According to rev-vdW-DF2, the reaction Me-amd* + O* → CH3NC(CH2)NCH3* + OH* on Ru(10-11) (Me-amd: N,N'-dimethylacetamidinate) (remark: not checked against measurements) has a reaction energy at infinite separation of the adsorbed species of 0.41 eV.